Simulation summary

Compound	Symmetry	Case	Functional	Result
La2NiMnS6	Fm-3m	at 7.5 GPa	DFT-PBE	density of states within about 0.2 eV of the Fermi level 0.308 states/eV per atom; spin polarisation near the Fermi level -13.19 %; largest spin moment on one atom 3.033 μB
DyIrCo2	R-3m	-	DFT-PBE	volume 15.5 Å³ per atom